Computed values

Compound, Case, Functional, Remark, Result
clean Mo(110) single-crystal surface, "ordered monolayer of the phosphonic acid C6H6F9O3P (R-PO(OH)2 → RPO3H* + ½ H2, R = 1H,1H,2H,2H-perfluorohexyl), coverage 2.86 molecules nm⁻², 1 per surface cell", rev-vdW-DF2, -, "number of gauche torsions along the tails, Ng 0 per cell; mean count of surface attachment bonds 4 per molecule; average O–Mo bond length (molecule–surface) 2.30 Å"
H-terminated Si0.5Ge0.5(100)-(2×1) (one H per dimer atom) after addition of 2.4 HCl per nm², "recoil ejection of SiCl3 from the surface, individual trajectory after a 3.928 eV surface-normal kick toward the vacuum on SiCl3 as a whole, linked to the slab by 1 Si–Ge bond, its Si located 1.08 Å below the uppermost atom, 1.22 nm² cell at 0 K", r²SCAN molecular dynamics, -, surface-normal KE of SiCl3 at 22.79 fs 3.30 eV; surface-normal KE of SiCl3 at 46.99 fs 2.39 eV; surface-normal KE of SiCl3 at 77.79 fs 1.46 eV; surface-normal KE of SiCl3 at 119.59 fs 0.65 eV; surface-normal KE of SiCl3 at 185.59 fs 0.24 eV
InGaZnO4 in a low-density amorphous state at 4.75 g/cm³, "H atom (neighbours Zn at 1.69 Å (which has 2 O), In at 1.84 Å (5 O); nearest O at 2.84 and 2.90 Å) at an O vacancy holding one H (charge -1; as H on metal; the missing O was bonded to 2 In and 1 Zn; nearest metals Zn at 1.8 Å, In at 2.3 Å, In at 2.3 Å, Ga at 3.2 Å and Ga at 3.7 Å)", LAK on r²SCAN geometries, "such values missed their lab check, which had only other elements; a learned potential made the glass; metals trap two of the electrons, and in HSE06 such forms are almost never as stable as charge +1", quadrupolar coupling C_Q(²H) 0.077 MHz; asymmetry parameter η of the electric field gradient tensor 0.15
*BH2 → *BH + *H over Co(0001), -, harmonic transition-state theory on rev-vdW-DF2, this method missed its lab check on barriers, "log10(kf/s⁻¹) at 200 °C 12.3; log10(kf/s⁻¹) at 300 °C 12.6; log10(kf/s⁻¹) at 400 °C 12.7; log10 kb (s⁻¹ per site, unit coverages) at 300 °C 11.8"